At the rev-vdW-DF2 level, RuAg2S2F4 (space group C2/m) shows a DOS within ~0.4 eV of E$_{F}$ of 0.385 states/eV per atom, a spin polarisation near the Fermi level of -41.91 % and a largest on-site spin moment of 0.997 μB.
At the optPBE-vdW level, the (100) surface of Fe$_{5}$Ir$_{4}$ (space group I4/mmm) (7.8 Å slab) (remark: doubtful: it includes the strain energy of another functional's geometry) shows a surface energy of 2.82 J m⁻².
At the DFT-r2SCAN level, neutral interstitial Lu in monoclinic lutetium sesquioxide (space group C2/m) (Lu-rich environment, 30 atoms per supercell) shows a formation energy E$_{f}$ of 6.53 eV.
At the DFT-r2SCAN level, Ti3Ni2Si4 (space group C2/m) shows a shortest interatomic contact of 2.175 Å.
At the DFT-r2SCAN level, B replacing Si in bismuth orthosilicate (space group I-43d) (on 1 of 6 sublattice sites) shows a cell spin magnetic moment of 0.999 μB and a largest on-site spin moment of 0.094 μB.
According to DFT-r2SCAN, the (010) surface of Ga$_{3}$NPAs (space group Imm2) (3.7 Å slab) has a calculated minimum direct band gap of 0.872 eV.
According to SCAN+rVV10, the (010) surface of Hf5Ga (space group Cmmm) (19.6 Å film) has a work function Φ of 4.26 eV.
According to DFT (LDA), Sn replacing Pb (next to 6 Se) in MgPb$_{5}$S$_{2}$Se$_{4}$ (space group P-1) (on 1 of 20 sublattice sites) has a calculated largest spacing between adjacent energy levels near the Fermi level of 0.442 eV and a calculated highest occupied to lowest unoccupied eigenvalue gap of 0.442 eV.
According to DFT-HSE06, the (001) surface of La$_{2}$PdAs (space group Cmcm) (4.4 Å slab) has a DOS within ~0.2 eV of E$_{F}$ of 0.871 states/eV per atom.
According to DFT-r2SCAN, RbCuO (space group I4/mmm) has a calculated largest spacing between adjacent energy levels near the Fermi level of 1.490 eV and a calculated highest occupied to lowest unoccupied eigenvalue gap of 1.490 eV.
According to GAM, a slab model of the (010) surface of Ca$_{3}$YZr$_{2}$N$_{6}$ (t$_{film}$ ≈ 10 Å, surface ∥ parent {11-20}_hex) has a DOS within ~0.2 eV of E$_{F}$ of 0.642 states/eV per atom.
At the BEEF-vdW level, the (110) surface of Ir4CoAl5 (space group P4/mmm) (6.3 Å film) shows a work function Φ of 5.16 eV.
At the rev-vdW-DF2 level, V$_{3}$Te$_{2}$ (space group Fmmm) (remark: doubtful: it relaxed to a cell whose proportions differ from the given one's by over 8%) shows a calculated band gap of 0.00 eV.
At the DFT-r2SCAN level, Cu replacing Pt in fluorite-type PtSn$_{2}$ (12.5% Cu doping) shows a DOS within ~0.4 eV of E$_{F}$ of 0.326 states/eV per atom.
According to DFT-r2SCAN, W replacing Mo in Mo$_{6}$GaSi (space group Pm-3) (on 1 of 24 sublattice sites) has a DOS within ~0.4 eV of E$_{F}$ of 0.445 states/eV per atom.
At the DFT-PBEsol level, Li2TiF6 (space group P-31m) shows a one-third of the trace of the high-frequency dielectric tensor of 2.595, a polarization-averaged long-wavelength refractive index of 1.611 and a birefringence (n$_{e}$ − n$_{o}$) of 0.019.